Within LDA, the (010) surface of FeNiB2 (space group Amm2) (8.4 Å film) is found to have a mean nearest-neighbor separation of 1.910 angstrom, a distance between the top and bottom atomic planes of the slab of 6.987 angstrom and a minimum distance between any two atoms of 1.750 angstrom.
The (112̄0) surface of Zn₂MgS₂Se (space group P3m1) (7.9 Å film) was studied in PBE, where its computed bandgap energy equals 2.45 eV.
Ag₃Ca₃SbPAs (space group P6̄) was studied in PET-OMAD-S+D3(BJ) (machine-learned potential), where its cell volume per atom equals 20.1 Å3/atom.
Within PBE, zinc-blende AlAs (space group F4̄3m) is found to have a shear modulus (VRH average) of 39.80 GPa, a Young's modulus (Voigt–Reuss–Hill average) of 99.76 GPa, an elastic constant C11 of 103.9 GPa, an elastic constant C12 of 49.10 GPa, an elastic constant C44 of 51.15 GPa and a Hill-averaged Poisson ratio of 0.253. In experiments on it, the shear modulus is 44 GPa, the Young's modulus is 116 GPa, the C11 is 120 GPa, the C12 is 57.2 GPa (zinc blende, 300 K), the C44 is 57.2 GPa (zinc blende, 300 K) and the Poisson's ratio is 0.27.
Within MEAM (force field), Mg₂Li₃ (space group C2/m) is found to have a cell volume per atom of 21.2 Å3/atom.
NbP (space group Fdd2) was studied in PET-OMat-S (machine-learned potential), where its cell volume per atom equals 16.2 Å3/atom.
Within r2SCAN, a neutral tungsten-site vacancy (site 1 of 2) in W₂Zr₂C₃ (space group R3m) (28-atom cell, from the pure elements) is found to have a formation energy of 3.34 eV.
Within LDA, SnSiO₄ (space group Cmmm) is found to have a frequency of the highest optical mode at Γ in the computed cell of 842.9 cm⁻¹.
AlLiS₂ (space group I4̄2d) was studied in PET-OMAD-S (machine-learned potential), where its E_f equals -1.28 eV atom⁻¹.
Within PBE0@PBE, the (1 1 0) surface of rock-salt MgTe (8.4 Å film) is found to have a computed bandgap energy of 2.27 eV. In the lab, bulk MgTe (phase not stated) shows a band gap of 3.5 eV (approximate value).
Within PBEsol, InAl₃B₂N₆ (space group P1) is found to have a bulk modulus of 232 GPa.
Pt₄SSe₃Te₄ (space group P3m1) was studied in PBE+D3(BJ), where its N(E) within ~0.4 eV of E_F equals 0.352 states/eV per atom.